NaLi5Sn4 (R3m) by r2SCAN => reflectance at 450 nm 47 %, reflectance at 550 nm 43 %, reflectance at 633 nm 39 %, reflectance at 650 nm 39 %
Sr2Au4ZnGe3 (strontium gold zinc germanide) (No. 115) by r2SCAN => Fermi-level DOS projected onto Sr 4d orbitals (per eV per Sr atom) 0.54, Fermi-level DOS projected onto Au 5d orbitals (per eV per Au atom) 0.12, Fermi-level DOS projected onto Zn 3d orbitals (per eV per Zn atom) 0.006, Fermi-level DOS projected onto Ge 4s orbitals (per eV per Ge atom) 0.056, Fermi-level DOS projected onto Ge 4p orbitals (per eV per Ge atom) 0.52
C8H13CdCl2N5O4 (No. 2) by r2SCAN+rVV10 => m* of holes at 11° from the a-axis 13 m_e, hole effective mass m_h* at 4° from [001] 47 m_e
Sr2BiFeO5 (Cmc21) by r2SCAN+U => O 2p electron count per atom (filled states) 5.2, DOS-weighted average of E − E_VBM over occupied O 2p states -2.24 eV